Relaxed structures from a DFT study of Cd on Ga's site next to interstitial Ga in GaN (P63mc)

They can include metastable forms and reference structures, such as a clean host or a free molecule. Learned potentials proposed many of the starting structures, and made any amorphous part.

A periodic cell (CdGa78N78), relaxed in r2SCAN:
157
Lattice="11.1433 -2.7573 5.1844 -1.5919 -8.2718 10.3687 6.3676 -5.5145 -10.3687" pbc="T T T"
N 7.965 -6.439 -8.418
Ga 6.355 -7.365 -7.817
N 6.345 -7.377 -5.875
N 9.597 -7.385 -5.89
N 4.754 -4.603 -5.875
N 12.73 -7.336 -5.754
Ga 7.981 -6.491 -5.352
Ga 6.363 -9.212 -5.219
Ga 9.543 -9.186 -5.152
Ga 4.779 -6.431 -5.217
Ga 11.128 -6.431 -5.168
N 8.025 -6.557 -3.458
N 6.294 -3.554 -3.458
N 6.364 -9.225 -3.264
N 15.916 -9.195 -3.255
N 4.777 -6.429 -3.251
N 3.152 -3.657 -3.261
N 9.554 -9.2 -3.205
N 12.742 -9.19 -3.216
N 11.137 -6.434 -3.219
Ga 7.871 -4.646 -3.003
Ga 6.423 -7.391 -2.727
Ga 4.771 -4.523 -2.725
Ga 4.769 -10.104 -2.601
Ga 7.961 -10.112 -2.587
Ga 11.152 -10.117 -2.595
Ga 14.332 -10.11 -2.593
Ga 9.552 -7.358 -2.6
Ga 12.732 -7.352 -2.595
Ga 15.909 -7.359 -2.633
Ga 6.692 -5.328 -1.185
N 2.963 -7.47 -0.745
N 6.6 -7.336 -0.717
N 4.906 -4.397 -0.718
N 6.366 -12.859 -0.633
N 4.78 -10.076 -0.644
N 7.97 -10.103 -0.636
N 11.16 -10.121 -0.643
N 14.331 -10.107 -0.644
N 9.631 -7.371 -0.629
N 12.746 -7.351 -0.646
N 11.122 -4.593 -0.621
N 3.189 -1.825 -0.635
Ga 4.78 -11.927 -0.003
Ga 7.958 -11.935 -0.005
Ga 11.157 -11.948 -0.001
Ga 14.337 -11.945 -0.015
Ga 6.386 -9.169 -0.014
Ga 9.584 -9.221 0.003
Ga 12.739 -9.188 -0.014
Ga 11.188 -6.43 0.023
Ga 14.324 -6.427 -0.032
Ga 3.208 -3.672 -0.013
Ga 1.594 -0.912 0.002
Cd 4.638 -6.509 0.123
N 7.908 -4.626 0.135
Ga 9.565 -3.672 0.099
Ga 8.161 -6.607 0.288
Ga 6.32 -3.413 0.285
N 9.558 -14.682 1.942
N 14.328 -11.96 1.927
N 4.772 -11.933 1.946
N 7.959 -11.933 1.944
N 3.156 -9.176 1.937
N 6.366 -9.171 1.934
N 12.719 -9.184 1.928
N 3.188 -3.698 1.936
N 11.148 -11.951 1.952
N 9.561 -9.203 1.958
N 1.578 -6.447 1.959
N 11.145 -6.436 1.979
N 9.61 -3.644 2.051
N 7.99 -6.536 2.16
N 4.777 -6.433 2.247
N 6.291 -3.599 2.156
Ga 4.761 -10.075 2.543
Ga 7.961 -4.594 2.527
Ga 3.208 -1.853 2.548
Ga 6.37 -12.86 2.553
Ga 9.547 -12.852 2.585
Ga 12.74 -12.861 2.597
Ga 7.952 -10.096 2.584
Ga 11.148 -10.121 2.599
Ga 14.305 -10.118 2.552
Ga 12.741 -7.363 2.59
Ga 1.597 -4.609 2.593
Ga 11.166 -4.598 2.634
Ga 3.156 -7.361 2.661
Ga 6.357 -7.384 2.715
Ga 9.612 -7.403 2.698
Ga 4.74 -4.589 2.714
Ga 6.357 -1.761 2.694
N 6.361 -12.869 4.504
N 9.541 -12.874 4.536
N 12.7 -12.902 4.544
N 1.582 -10.102 4.545
N 7.936 -10.105 4.537
N 4.764 -10.047 4.477
N 12.767 -7.367 4.543
N 1.6 -4.6 4.546
N 7.959 -4.597 4.535
N 14.33 -15.607 4.576
N 11.085 -10.122 4.551
N 3.152 -7.359 4.605
N 6.378 -7.366 4.645
N 9.584 -7.372 4.621
N 4.764 -4.59 4.644
N 11.159 -4.609 4.576
Ga 4.739 -11.894 5.017
Ga 7.961 -11.943 5.137
Ga 12.731 -14.707 5.212
Ga 11.128 -11.957 5.189
Ga 14.278 -11.97 5.167
Ga 3.172 -9.192 5.201
Ga 6.354 -9.202 5.212
Ga 9.522 -9.212 5.219
Ga 12.681 -9.216 5.182
Ga 1.575 -6.431 5.209
Ga 4.765 -6.444 5.21
Ga 7.975 -6.422 5.2
Ga 11.177 -6.446 5.209
Ga 6.379 -3.681 5.198
Ga 9.546 -3.683 5.162
N 7.929 -11.967 7.109
N 11.114 -11.957 7.146
N 11.149 -6.455 7.148
N 12.728 -14.696 7.15
N 3.178 -9.178 7.154
N 6.368 -9.198 7.16
N 9.525 -9.22 7.164
N 1.581 -6.429 7.155
N 4.776 -6.442 7.162
N 7.967 -6.432 7.153
Ga 9.519 -12.875 7.791
Ga 12.72 -12.86 7.778
Ga 1.592 -10.098 7.778
Ga 4.771 -10.103 7.766
Ga 7.933 -10.14 7.801
Ga 11.129 -10.12 7.79
Ga 6.374 -7.353 7.776
Ga 9.546 -7.37 7.774
Ga -0.007 -7.349 7.783
Ga 3.179 -7.342 7.78
N 11.134 -10.112 9.742
N 4.799 -10.03 9.735
N 9.547 -7.372 9.722
N 3.183 -7.326 9.731
N 6.381 -7.341 9.729
N 7.948 -10.135 9.753
Ga 11.135 -11.946 10.379
Ga 6.394 -9.153 10.39
Ga 9.543 -9.2 10.378
Ga 3.178 -9.145 10.361
N 11.148 -11.944 12.331
N 6.368 -9.19 12.343
N 9.55 -9.183 12.331
Ga 7.968 -10.091 13.001
